DFT results

compound  space group  method  density [g/cm³]  mean distance to the nearest neighbour [Å]  lattice constant a [Å]  lattice constant c [Å]  mean distance from the Ir site to its 12 nearest neighbours [Å]
tetragonal IrAgCu2  No. 119  GGA-PBEsol  13.20  2.625  3.712  7.801  2.670